Computed values

According to r2SCAN, an O atom (bonded to 1 In and 2 Ga; 3.01 Å from the defect) at interstitial H (charge +1; as a hydroxyl; nearest metals Ga at 2.4 Å, In at 2.6 Å, In at 2.7 Å, In at 3.0 Å and Ga at 3.1 Å) in a-InGaO (In:Ga = 1:2) (remark: such values missed their lab check; a learned potential made the glass) has a NQCC C_Q for ¹⁷O of 4.63 MHz and a quadrupolar asymmetry parameter ηQ of 0.64.
According to PBEsol ΔSCF on r²SCAN geometries, an O atom (bonded to 1 Ti at 1.97 Å and 2 Zr at 2.09 to 2.10 Å; 0.4 Å from the defect's centre; 2.0 Å into the amorphous ZrO2 from the electrode's outer plane) at an O vacancy (2.0 Å into the amorphous ZrO2 from the electrode's outer plane) in a stack of TiN(001)/a-ZrO2/TiN(001) MIM structure with 5.2 added oxygen atoms per nm² (remark: atoms' shifts narrowly missed their lab check; one small model of the interface; includes a wider rearrangement of the stack; atoms move off their sites; the defect has rebonded away from its first site; the shift's zero is unsure by a few tenths of an eV) has a ΔEB(O 1s) relative to the mean EB 3 to 5.5 Å from the metal in amorphous ZrO2 without the defect of 0.35 eV, an initial-state O 1s binding-energy shift with respect to the mean peak position 3–5.5 Å from the metal in amorphous ZrO2 without the defect of 0.53 eV and a final-state (screening) contribution to the O 1s binding-energy shift with respect to the mean peak position 3–5.5 Å from the metal in amorphous ZrO2 without the defect of -0.18 eV.
According to DD-PBE0 on HSE06 geometries, the N_As-Si_Ga associate in GaAs (charge 0, spin 1/2, about Cs symmetry, nucleus: Ga with 4 As at 2.45 to 2.48 Å, 6.7 Å from the atom with the most spin, mean of 2 alike) (remark: this charge is never the stable one; probably depends on the cell's size; rough, as it's sensitive to the k-mesh; the isotropic part lacks core polarization) has an isotropic hf interaction constant a of ⁶⁹Ga of 107 MHz and a ⁶⁹Ga anisotropic hyperfine parameter b (A∥ = a + 2b) of 1.69 MHz.
According to one-shot HSE06 on r²SCAN+rVV10 orbitals and geometries, a free-standing (101) film of 6 cation layers cut from tetragonal (P42/nmc) Hf0.5Zr0.5O2 (indexed on a 3.6 × 3.6 × 5.2 Å cell, Hf and Zr in alternate planes, with 2 H2O taken up on each face, doped with 1 Sr for Hf and 1 O vacancy per 45 Å² cell, dopants in the outermost cation layer at the face with the higher vacuum level before doping) (remark: not checked against measurements) has a dissolution energy of rocksalt SrO with displaced host cations forming monoclinic HfO2 of -1.459 eV per Sr.
According to PBEsol ΔSCF on HSE06 geometries, an O atom (bonded to 1 H at 0.99 Å, 1 Zn at 1.99 Å and 1 In at 2.02 Å; bonded to the added H; 2.1 Å into the amorphous InGaZnO4 from the interface) at Si on Ga's site with added H (charge +2; 2.6 Å into the amorphous InGaZnO4 from the interface) in a stack of a-HfO2/a-InGaZnO4 stack (remark: atoms' shifts narrowly missed their lab check; one small model of the interface; includes a wider rearrangement of the stack) has an O 1s BE shift vs. the same atom without the defect of 1.49 eV, an initial-state part of the defect-induced O 1s BE shift (same atom, with vs. without the defect) of 0.87 eV and a contribution of final-state screening to the oxygen 1s XPS shift compared with the same atom without the defect of 0.62 eV.
At the r2SCAN level, Pd grain-boundary diffusion in the (10-11)[1-210] symmetric tilt GB of HCP Ru (remark: this method missed its lab check) shows an energy of substitutional Pd above the most favourable Pd configuration there of 0.00 eV and an energy of the Pd_Ru–V_Ru pair relative to the most stable Pd state there of 1.66 eV.
According to HSE06, V_O defect in the interface region of a-La2O3 on a-SiO2 (distance from interface 1 into the amorphous La2O3: 2.4 Å) (remark: one site in one model; a lower structure may be missing; this method missed its lab check) has an ε(+2/+1) − E_VBM, a-La2O3 of 3.20 eV.
According to r2SCAN, V_O with added S near the a-HfO2/a-In2O3 interface (distance from interface 1 into the amorphous HfO2: 5.4 Å) (remark: one site in one model; not checked against measurements) has a binding energy Eb referenced to an isolated S atom, positive for a bound state, with the defect charge unchanged at +1 of 3.92 eV and a binding energy Eb referenced to an isolated S atom, positive for a bound state, with the defect charge unchanged at 0 of 5.76 eV.